When Pd₃Rb₂S₄ (space group Fddd) is calculated with HSE, the high-frequency relative permittivity is 5.50, the refr. index is 2.34, the n_max − n_min is 0.473, the reflectivity below the band gap is 0.162 and the electronic contribution to the polarizability is 32.2 Å³ per formula unit. When Ba5Sc6O14 (space group Cmc21) is calculated with HSE, the high-frequency relative permittivity is 3.25, the refr. index is 1.80, the n_max − n_min is 0.009, the reflectivity below the band gap is 0.082 and the electronic contribution to the polarizability is 47.0 Å³ per formula unit.